Computed values

Compound, System, Method, Remark, Relaxation volume ΔV_rel of the 0 charge state [Å^3]
theta-Al2O3, "complex formed by magnesium substituting for aluminum and magnesium substituting for aluminum, minimum-energy configuration at every charge state", HSEsol, not checked against measurements, 11.6